Calculated properties

compound & space group & system & theory & remark & result \\
\hline
amorphous Ga2O3 & - & O atom (bonded to 3 Ga; 2.64 Å from the defect) at interstitial H (charge +1; as a hydroxyl; nearest metals Ga at 2.3 Å, Ga at 2.3 Å, Ga at 2.5 Å, Ga at 2.5 Å and Ga at 3.1 Å) & HSE06 on r2SCAN geometries & such values missed their lab check; a learned potential made the glass & nuclear quadrupole coupling constant C_Q of ¹⁷O 6.00 MHz \\
Si dangling bond with two Si and one O back bonds near the Si(001)/Al2O3 interface & - & 0.6 Å into the Si from interface 1, the upper (001) face of Si against Al2O3, total charge 0, reaction: Si-H + NH3 → Si-NH2 + H2 & DFT-r2SCAN & one path at one site in one model; the bonds that change differ from those named; the products have a lower arrangement; only H's modes are counted, with one too many at the saddle; not checked against measurements & zero-point energy contribution to the forward reaction barrier for hydrogen (¹H) -0.067 eV; ΔZPE of the forward barrier for D -0.047 eV; zero-point vibrational energy correction to the reverse activation barrier, ordinary hydrogen (¹H) 0.067 eV; zero-point energy correction to the reverse barrier for deuterium 0.047 eV; change in reaction energy due to zero-point energy, for hydrogen -0.134 eV; reaction ZPE change, products minus reactants, with D -0.094 eV \\
Ru & Fm-3m, cubic & under a constant hydrostatic pressure of 4 GPa, in shear on (111) along [11-2], other stresses relaxed, stress and strain counted from the hydrostatic state & DFT-PBEsol & not checked against measurements; in r2SCAN an instability sets in before the peak & ideal shear strength τ_max (first peak of true stress vs. strain) 25.3 GPa; critical engineering shear strain at the stress peak 21 % \\
zinc-blende AlAs & F-43m & Si on Al's site next to Te on As's site, charge 0, atom: Al with 3 As at 2.44 to 2.45 Å and 1 Te at 2.64 Å, 2.6 Å from the defect & HSE06 ΔSCF on r2SCAN geometries & such values missed their lab check, which had only other elements; one k-point can split like atoms by about 0.3 eV & Al 2p binding energy shift with respect to the pristine bulk 0.15 eV \\
amorphous In-Ga-Zn-O (In:Ga:Zn = 2:1:3) & - & O atom (of a hydroxyl; neighbours In at 2.16 Å (which has 6 O), In at 2.22 Å (5 O), Zn at 2.28 Å (5 O); H at 0.964 Å; 0.96 Å from the defect) at interstitial H (charge +1; as a hydroxyl; nearest metals In at 2.7 Å, In at 2.8 Å, Zn at 2.8 Å, Zn at 2.8 Å and Ga at 3.1 Å) & LAK ΔSCF on r2SCAN geometries & a learned potential made the glass; includes a lasting rearrangement of the glass; without the cell's charged background, about 0.2 eV higher per unit of positive charge & O 1s BE shift vs. mean O BE of the defect-free film 1.41 eV \\
homogeneous gas reaction in which TaH3(CH3O)2 and SiH4 swap ligands to yield TaH4(CH3O) and SiH3OCH3 & - & - & ωB97M-V//ωB97X-D3(BJ) & - & ratio of the Eckart tunneling-corrected to the uncorrected rate constant for the highest TS at 100 °C 1; ratio of the Eckart tunneling-corrected to the uncorrected rate constant for the highest TS at 200 °C 1; ratio of the Eckart tunneling-corrected to the uncorrected rate constant for the highest TS at 300 °C 1; ratio of the Eckart tunneling-corrected to the uncorrected rate constant for the highest TS at 400 °C 1 \\
diamond cubic Si & Fd-3m & Pt on Si's site next to S on Si's site, net spin 1 μB at charge +1 and 2 μB at charge 0 & DFT-HSE06 & the spin is unsure; the carrier changes its orbital on the way; such barriers missed their lab check, and real ones can be far lower & activation barrier for capture of an electron at charge +1, Marcus model 0.22 eV; ΔEb for h⁺ capture (Marcus), initial charge state 0 0.67 eV \\
(111) SrF2 surface & - & ligand transfer F* + AlCl(CH3)2 → CH3* + AlFCl(CH3), which hands CH3 to a top Sr atom (originally bonded to 7 F), 1.29 nm² cell & r2SCAN+rVV10 & - & QTAIM charge of the reacting F atom in the transition state -0.89 e; QTAIM charge of the reacting Al atom in the transition state 2.46 e; QTAIM charge of the reacting C atom in the transition state -0.57 e \\
titanium-doped ZrO2 in the polar Pca2_1 phase, Ti on 12.5% of cation sites & - & clamped to the polar phase's (111) plane at +2% biaxial strain, in its own lowest orientation, one quasi-random Zr28Ti4O64 cell & DFT-PBEsol & not checked against measurements; the polar phase is strongly distorted; the best-oriented polar phase is strongly distorted & total energy difference with respect to the Pca2_1 ferroelectric film 0.0 meV per formula unit \\
amorphous SiO2 with 4.1 F per nm² & - & Hf atom (bonded to 4 N, and to O of the surface) of intact adsorbed Hf(NEt2)4, coverage 0.69 per nm² & r2SCAN on r2SCAN+rVV10 geometries & one small patch, and a learned potential made the glass; the surface is metastable, as it has a lower form & Bader effective charge of hafnium in the ground state 2.36 e; QTAIM charge of Hf in the presence of the core hole, including the hole's charge 2.35 e; core-hole-induced increase in the adsorbate's Bader electron count (overestimates CT) 0.11 \\
hydroxylated alpha-Al2O3 (0001) surface with 15.3 bridging OH groups per square nanometre & - & reaction O-H* + SiH2Cl2 → O-SiH2Cl* + HCl (first ligand exchange), 1.37 nm² cell & RPBE//r2SCAN+rVV10 & r2SCAN+rVV10 missed its lab check on barriers; the path ends above the lowest product, and the step's own rise may be far lower & maximum uphill energy along the full pathway through desorption, from any state to any later one 1.04 eV \\
β-Si3N4(0001) with NH2 and NH coverages of 6.0 and 6.0 nm⁻² & - & band of the antisymmetric N-H stretch of weakly hydrogen-bonded NH2 bonded to Hf and Si (one mode per cell) at the reacting site before the step N-Hf(NH2)(NMe2)2* + NH3 → N-Hf(NH2)2(NMe2)* + HNMe2 (earlier: Hf(NMe2)4 binds at N-H and loses NMe2 as HNMe2, then NH3 replaces the grafted group's NMe2 with NH2, releasing HNMe2), 1.5 nm² cell & r2SCAN+rVV10 & - & mean length of the bonds involved in the stretch 1.016 Å; Cartesian harmonic force constant k coupling the two atoms along their bond 40.3 eV/Å²; hydrogen-bonding distance r(H···N) 2.59 Å \\
NiSi & Pnma & free-standing 3 nm thick (010) film, 18 atomic layers, with 3.5 N atoms/nm² adsorbed in an ordered layer on the top face & RPBE on rescaled r2SCAN geometries & this method missed its lab check on elements' work functions & electron work function W, mean of the top and bottom sides 4.58 eV \\
otherwise H-covered Ge(001) with a (2×1) reconstruction & - & reaction GeH2* → Ge* + H2(g) (elimination from an adsorbed fragment; the group's H leaves with one of its own H atoms) bridging neighbouring atoms of two dimers in one row (Ge and Ge), 2.56 nm² cell & transition-state theory on r2SCAN+rVV10 & not checked against measurements & log k (base 10, s⁻¹), 300 °C 0.4; log k (base 10, s⁻¹), 400 °C 2.4; log k (base 10, s⁻¹), 500 °C 3.9 \\
clean W(110) & - & reaction Co(C5H5)(CO)* → Co(C5H5)* + CO* (further dissociation; following CoCp(CO)2 → Co(C5H5)(CO)* + CO*; the grafted Co is bonded to four W of the surface), 1.13 nm² cell & rev-vdW-DF2//r2SCAN+rVV10 & not checked against measurements & energy barrier of the reverse step 0.01 eV \\
monoclinic ZrO2 & P21/c, monoclinic & pair made of a Ga atom occupying a Zr lattice site and an Al atom occupying a Zr lattice site, charge -1, spin 1/2, about C1 symmetry, nucleus: O with 1 Al at 1.94 Å and 1 Zr at 2.23 Å, with the most spin & DFT-HSE06 & this charge is never the stable one & Np↑ − Np↓ in the atom's PAW sphere 0.662 electrons \\